First-principles data

According to HSE06, the (001) surface of CaIr4Si2 (P42/mnm) (9.6 Å film) has a DOS within ~0.2 eV of E_F of 0.482 states/eV per atom.